Computed values

Formula  Space group  System  Theory  Remark  Result
Sc2Re3Os  No. 194  -  r2SCAN meta-GGA  -  volume 16.9 Å³ per atom
NaBa2CuO4  No. 123  -  r2SCAN meta-GGA  the crystal is unstable  energy to give off O2 3.09 eV per molecule
MnPtBe2  Fm-3m  transition: Curie  DFT (PBE)  -  energy of disordered spins above the order 75 meV per spin; share of their size that disordered spins keep 92 %; change of pressure as the spins disorder -1.7 GPa
RbVF6  No. 166  -  DFT (PBE)  -  magnetic moment 0.00 μB per atom
Mn2TiMoO6  No. 1  -  r2SCAN+U  -  formation energy -2.40 eV per atom
Rb5Co2F12  No. 2  -  r2SCAN+U  -  volume 17.8 Å³ per atom
Cs2ZnSnO4  No. 82  -  r2SCAN+rVV10  -  magnetic moment 0.00 μB per atom
ZrPtZn  No. 194  -  r2SCAN meta-GGA  -  density 11.67 g/cm³; energy above competing phases 80 meV/atom; cohesive energy 5.10 eV/atom; states at Fermi level 0.61 per eV per atom
La2AlVO6  No. 14  -  r2SCAN meta-GGA  -  density 6.54 g/cm³; energy above competing phases 9 meV/atom; cohesive energy 6.76 eV/atom
NaAuSb  No. 194  -  r2SCAN meta-GGA  -  density 7.66 g/cm³; energy above competing phases 89 meV/atom; cohesive energy 2.68 eV/atom; states at Fermi level 0.56 per eV per atom
Sr2ZrTiO6  No. 225  -  an optimally tuned hybrid (PBE-based)  -  tuned share of exact exchange at short range 24.3 %; spread of the Wannier function that it's tuned on 1.21 Å²
Na5Li(O2)3  P-62m  -  r2SCAN meta-GGA  -  formation energy -1.23 eV per atom
La2Pd3Cu14  No. 166  -  r2SCAN meta-GGA  -  volume 14.8 Å³ per atom
La4O5Se2  No. 12  -  r2SCAN+rVV10  -  formation energy -3.13 eV per atom
Li2Cu3Al  No. 123  -  r2SCAN meta-GGA  -  magnetic moment 0.00 μB per atom
filled skutterudite ThFe4P12  -  -  r2SCAN meta-GGA  -  formation energy -0.60 eV per atom